* Au3AsS4 [Pmn21]: PET-MAD-S 1.6 (machine-learned potential) atomic volume 24.8 Å³/atom